Simulation summary

At the r2SCAN shifted to the HSE06 gap level, BaY$_2$F$_8$ (BYF) (C2/m) shows an onset of direct absorption at 1 per μm of 9.69 eV, a calculated onset above band gap of 0.19 eV, an onset of direct absorption at 10 per μm of 10.51 eV, a direct absorption at 589 nm of 0.00 per μm and an efficiency of an ideal solar cell 0.5 μm thick by direct absorption of 0.0 %.